1. K3CoN6O12 (space group Fm-3), neutral N vacancy, 44-atom cell: DFT-r2SCAN average outward breathing displacement of the defect's nearest neighbours -0.591 angstrom, maximum atomic displacement in the host lattice 1.144 angstrom
2. SrPbSe2 (space group R-3m), neutral O interstitial, 28-atom cell, from the pure elements: DFT-r2SCAN formation enthalpy -1.0 eV
3. rhombohedral CoAuSn<sub>6</sub> (space group R-3), Pd-for-Au substitution (Pd<sub>Au</sub>), site fraction 1/4: DFT-r2SCAN substitution energy -0.3 eV
4. hexagonal VWRu<sub>6</sub> (space group P-6m2), neutral Ru vacancy defect (Va<sub>Ru</sub>) (site 1 of 2), 24-atom supercell: AM05 D(E) averaged from about 0.4 eV below to about 0.4 eV above E<sub>F</sub> 1.060 states/eV per atom
5. cubic Y<sub>3</sub>GaO (space group Pm-3m), neutral Y vacancy defect (Vac<sub>Y</sub>), 40-atom supercell: DFT-PBEsol D(E) averaged from about 0.4 eV below to about 0.4 eV above E<sub>F</sub> 0.518 states/eV per atom
6. orthorhombic Al<sub>3</sub>GaSb<sub>2</sub>As<sub>2</sub> (space group Cmm2): GW (G₀W₀@PBEsol) calculated band gap 1.0 eV
7. trigonal YScSe<sub>2</sub> (space group P-3m1): PET-OMat-S (machine-learned potential) (remark: without LO-TO splitting) highest Γ-point phonon frequency 239 cm-1
8. orthorhombic Sc<sub>3</sub>FeC<sub>3</sub> (space group Cmcm): DFT-PBEsol a 7.967 angstrom, length of lattice vector b 9.528 angstrom, c lattice constant 4.638 angstrom
9. RhCo (space group C2/m), (001) surface, 17.3 Å film: DFT-r2SCAN D(E) averaged from about 0.2 eV below to about 0.2 eV above E<sub>F</sub> 0.999 states/eV per atom, spin polarization near E<sub>F</sub> -46.77 %, largest local magnetic moment (spin contribution) 2.162 μB
10. IrNi6Cu (space group P4/mmm), Fe substituting for Ni (next to 4 Ir and 8 Ni), 1 in 24: DFT-r2SCAN D(E) averaged from about 0.4 eV below to about 0.4 eV above E<sub>F</sub> 1.006 states/eV per atom, spin polarization near E<sub>F</sub> -46.58 %, largest local magnetic moment (spin contribution) 2.992 μB
11. hexagonal YRhZn(10-10) slab (space group P-62m), 6.1 Å thick film: r²SCAN+rVV10 surface energy per unit area 1.7 J/m²
12. tetragonal Sc<sub>5</sub>Sb<sub>4</sub>S(100) slab (space group I4/mmm), 4.0 Å thick film: DFT-r2SCAN ⟨d<sub>NN</sub>⟩ 2.736 angstrom, slab thickness d between the centres of the outermost atoms 2.871 angstrom, separation of the closest pair of atoms 2.493 angstrom
13. YF3 (space group P-3c1), (0001) surface, 6.9 Å film: DFT-r2SCAN VBM depth below vacuum 9.2 eV
14. cubic BaCaZnIn(110) slab (space group F-43m), 5.5 Å thick film: BEEF-vdW (remark: doubtful: it includes the strain energy of another functional's geometry) surface energy per unit area 0.5 J/m²
15. 2H-VSe<sub>2</sub>, neutral interstitial O (O<sub>i</sub>), 24-atom supercell: rVV10 (remark: doubtful: the moment doesn't fit the electron count, so bands are partly filled on this k-mesh) D(E) averaged from about 0.4 eV below to about 0.4 eV above E<sub>F</sub> 0.582 states/eV per atom, spin polarization near E<sub>F</sub> -7.61 %, net spin magnetization integrated over the cell 5.895 μB, largest local magnetic moment (spin contribution) 1.014 μB
16. orthorhombic HfTiGe<sub>4</sub> (space group Amm2): DFT-PBEsol a 3.717 angstrom, length of lattice vector b 3.719 angstrom, c lattice constant 14.43 angstrom, ρ 8.606 g/cm³, ⟨d<sub>NN</sub>⟩ 2.637 angstrom, separation of the closest pair of atoms 2.582 angstrom